Calculated properties

Compound	Symmetry	Case	Method	Electron work function [eV]
PdNi₇Si₈ (0 0 1)	P-1, no. 2	treated as non-magnetic	PBEsol	4.83
HfCrSi	Pnma	(210) surface	r2SCAN	4.45
Ta₃HfMg₂N₆ (10-10)	P6₃/mcm, no. 193	-	r2SCAN	3.45
Sn₂Y (1 0 1)	Cmcm, no. 63	-	PBEsol	3.78
Co₄Fe₃ (0 0 1)	I4/mmm, no. 139	-	r2SCAN	4.03
CdIr₂Sm₂ (1 1 2)	Immm, no. 71	-	r2SCAN	3.42
Al₂Ir (2 1 0)	Pnma, no. 62	-	r2SCAN	4.64
TaZrN (2 1 0)	P4/nmm, no. 129	-	r2SCAN	3.37
AgNi₂Zr₂ (2 0 1)	P4/mbm, no. 127	treated as non-magnetic	r2SCAN	3.73
Nb3Sn	P42/n	(110) surface	r2SCAN	4.08
Fe₄Ta₄Si₇ (1 0 0)	I4/mmm, no. 139	-	r2SCAN	4.93
CuZr₂Si₂ (0 0 1)	C2/m, no. 12	-	r2SCAN	4.70